Simulation summary

| crystal | system | functional | remark | stable charge with the Fermi level at the VBM of GaAs [e] | stable charge with the Fermi level at the CBM of GaAs [e] |
|---|---|---|---|---|---|
| vacancy on an As site with H incorporated, near the interface of Al2O3 on GaAs(001) with Ga termination | 1.7 Å below interface 1 on the GaAs side, top Al2O3/cation-terminated GaAs(001) interface | TASK | one site in one model; shallow levels aren't counted; the passivant doesn't stay bonded at the defect; includes a wider rearrangement of the stack; its depth differs with its charge | 2 | -2 |